1. intermetallic ThBe$_{13}$ (No. 226): r²SCAN formation energy from the elements -0.2 eV atom⁻¹
2. Pt$_{2}$GaGe (platinum gallium germanide) (No. 14), (010) facet: BEEF-vdW, on RPBE's structures adsorption energy ΔE_O calculated with the BEEF-vdW functional 0.68 eV, ΔE_CO* (BEEF-vdW) -0.59 eV, ΔΔE_ads(O − CO) from DFT with BEEF-vdW 1.27 eV
3. PbHfS$_{3}$ (lead hafnium sulfide) (No. 62): HSE06 calculated minimum direct energy gap 2.17 eV, calculated band-gap energy (incl. SOC) 2.01 eV
4. Hf$_{2}$ZrSe$_{6}$ (hafnium zirconium selenide) (No. 162): r2SCAN+D4 G-modulus 22 GPa, Young's modulus 53 GPa
5. KBaBiWO$_{6}$ (No. 11): r²SCAN cell volume per atom 16 A^3/atom
6. Nb$_{10}$O$_{23}$ (niobium oxide) (No. 12), (10$\bar{2}$) facet: r²SCAN electron work function 4.7 eV
7. K$_{6}$Ir$_{2}$O$_{9}$ (potassium iridium oxide) (No. 14): r²SCAN magnetization M 0.0 μ_B/atom
8. YHfB4 (P6/mmm), (10-13) surface: r²SCAN surface energy σ 2.7 J m-2
9. Na$_{14}$Cd$_{3}$Sb$_{4}$O$_{20}$ (010) surface (No. 1): r²SCAN (remark: may be polar) surface energy σ 0.9 J m-2
10. InAl(PO4)2 (C2/m): DD-r2SCANH with spin-orbit coupling calculated E$_{gap}$ 7.2 eV
11. Zr$_{3}$O$_{4}$S$_{2}$ (001) surface (No. 139): r²SCAN valence band maximum below the vacuum level 7.0 eV
12. YThSi$_{2}$ (yttrium thorium silicide) (No. 15), (221) facet: r²SCAN surface energy σ 1.1 J m-2
13. Mn3P (I-4): r²SCAN (remark: the magnetic order is undecided) magnetization M 0.0 μ_B/atom
14. Rb$_{3}$Zr$_{2}$I$_{6}$Br (No. 15): r2SCAN+rVV10 formation energy from the elements -1.4 eV atom⁻¹
15. ScMgZrNb$_{2}$Al$_{5}$ (No. 166): PBEsol cell volume per atom 17 A^3/atom
16. SrLa$_{3}$Al$_{4}$O$_{12}$ (strontium lanthanum aluminum oxide) (No. 229), neutral O vacancy, oxygen-rich environment: r²SCAN E$_{form}$ 0.4 eV
17. Pb$_{3}$P$_{4}$O$_{13}$ (No. 1): G₀W₀@r2SCAN (with r2SCAN's spin-orbit coupling added) calculated minimum direct band gap (G0W0+SOC) 6.14 eV, calculated difference between the direct and fundamental band gaps (G0W0+SOC) 0.04 eV
18. MgCd2BeTe4 (I-4): PBEsol cell volume per atom 30 A^3/atom
19. Zr$_{3}$Sb (zirconium antimonide) (No. 63): r²SCAN magnetization M 0.0 μ_B/atom
20. SrWO$_{4}$ (strontium tungsten oxide) (No. 141): r2SCAN+rVV10 formation energy from the elements -2.9 eV atom⁻¹; vs observed: SrWO4 (tetragonal, I41/a): formation enthalpy = -1639.7 kJ/mol (298 K)
21. AlSi$_{23}$C$_{23}$N (No. 6): HSE06 calculated E$_{gap}$ 2.8 eV
22. SrCaBiTaO$_{6}$ (No. 146): HSE06 calculated E$_{gap}$ 4.2 eV
23. SrLa$_{2}$O$_{3}$S (No. 160): r²SCAN incompressibility 96 GPa
24. Mn$_{4}$GeSb (No. 99): r²SCAN max. atomic moment 4.02 μB, magnetic polarization J 0.00 T, abs(P(E$_{F}$)) 0.00 %, FM stabilisation energy against the most favourable competing order -75 meV per magnetic atom